DFT results

| crystal | space group | system | theory | remark | result |
|---|---|---|---|---|---|
| RuAl | Pm-3m | substitutional V on the Ru site at the [001](110) unstable stacking fault | r2SCAN | this method probably overstates the magnetism | Bader charge of V at the site nearest the fault plane 0.67 e; nearest-neighbour distance of V at the site closest to the fault plane 2.495 Å; Q_Bader(V), far from the fault 0.83 e; shortest bond length of V in the bulk-like region away from the fault 2.572 Å |
| one V atom on a substrate-free 1H-MoS2 single layer with an isolated S vacancy in the upper atomic plane of S | - | adsorption minimum, atom coming from beneath the sheet | r2SCAN+rVV10 | - | Bader charge on the V atom 1.11 e; V magnetic moment (Hirshfeld) 3.05 Bohr magnetons; total magnetization 5 Bohr magnetons; shortest vanadium–sulfur distance 2.34 Å; shortest vanadium–molybdenum distance 2.90 Å |
| one V atom on a substrate-free 1H-WS2 single layer with an isolated S vacancy in the upper atomic plane of S | - | adsorption minimum, atom coming from beneath the sheet | r2SCAN+rVV10 | - | Bader charge on the V atom 1.02 e; V magnetic moment (Hirshfeld) 3.19 Bohr magnetons; total magnetization 5 Bohr magnetons; shortest vanadium–sulfur distance 2.31 Å; shortest vanadium–tungsten distance 2.86 Å |
| SiC | F-43m | substitutional V on the Si site at the (111) intrinsic stacking fault, charge state +1 | r2SCAN (VASP) | - | Bader charge of V at the site nearest the fault plane 1.7 e; distance from V on the site closest to the fault plane to its nearest C neighbor 1.916 Å; off-center displacement of V at the site closest to the fault plane 0.03 Å; Q_Bader(V), far from the fault 1.7 e; distance from V to its nearest C neighbor in the bulk-like region far from the fault 1.921 Å; distance of the V atom from its ideal site in the bulk-like region far from the fault 0.00 Å |
| Ge | Fd-3m | V substituting for Ge at an extrinsic stacking fault (ESF) on (111), charge state +1 | r2SCAN (VASP) | the charge may not stay on the guest | Bader charge of V at the site nearest the fault plane 1.0 e; distance from V on the site closest to the fault plane to its nearest Ge neighbor 2.478 Å; off-center displacement of V at the site closest to the fault plane 0.06 Å; Q_Bader(V), far from the fault 1.0 e; distance from V to its nearest Ge neighbor in the bulk-like region far from the fault 2.473 Å; distance of the V atom from its ideal site in the bulk-like region far from the fault 0.02 Å |
| single V atom on freestanding pristine monolayer GaSe | - | at its adsorption site | r2SCAN+rVV10 | - | Bader charge on the V atom 0.61 e; V magnetic moment (Hirshfeld) 3.83 Bohr magnetons; total magnetization 5 Bohr magnetons; shortest vanadium–selenium distance 2.60 Å; shortest vanadium–gallium distance 2.81 Å |
| lone vanadium atom on a free-standing one-layer h-BN membrane with a 21.8° pentagon/heptagon tilt grain boundary of the B-B bonded type | - | adsorbed from above | r2SCAN+rVV10 | - | Bader charge on the V atom 0.49 e; V magnetic moment (Hirshfeld) 4.04 Bohr magnetons; total magnetization 5 Bohr magnetons; shortest vanadium–nitrogen distance 2.24 Å; shortest vanadium–boron distance 2.51 Å |
| V/1H-MoSe2 free-standing monolayer with one Se2 double vacancy, both Se atoms of a column removed (one V atom) | - | at its adsorption site | r2SCAN+rVV10 | - | Bader charge on the V atom 0.82 e; V magnetic moment (Hirshfeld) 1.41 Bohr magnetons; total magnetization 1 Bohr magnetons; shortest vanadium–molybdenum distance 2.49 Å |
| single vanadium atom on free-standing graphene with a V6 hexavacancy (one ring) | - | at its adsorption site | r2SCAN+rVV10 | - | Bader charge on the V atom 1.44 e; shortest vanadium–carbon distance 2.15 Å |
| Ag | Fm-3m | V on Ag's site at the coherent twin boundary on (111) | r2SCAN | - | Bader charge of V at the site nearest the fault plane 0.94 e; nearest-neighbour distance of V at the site closest to the fault plane 2.895 Å; Q_Bader(V), far from the fault 0.94 e; shortest bond length of V in the bulk-like region away from the fault 2.893 Å; relaxation volume far from the fault -0.9 Å^3 |
| IrAl | Pm-3m | V on Al's site at the antiphase boundary on (110), with a shift of 1/2[1-11], after sliding sideways from the ideal structure | r2SCAN | - | Bader charge of V at the site nearest the fault plane 1.35 e; nearest-neighbour distance of V at the site closest to the fault plane 2.482 Å; Q_Bader(V), far from the fault 1.22 e; shortest bond length of V in the bulk-like region away from the fault 2.621 Å; relaxation volume far from the fault 1.8 Å^3 |
| Ir | Fm-3m | substitutional V on the Ir site at the maximum of the generalized stacking fault energy (GSFE) curve for 1/6[11-2] slip on the (111) plane | r2SCAN | - | Bader charge of V at the site nearest the fault plane 1.39 e; nearest-neighbour distance of V at the site closest to the fault plane 2.644 Å; Q_Bader(V), far from the fault 1.39 e; shortest bond length of V in the bulk-like region away from the fault 2.683 Å; relaxation volume far from the fault -1.4 Å^3 |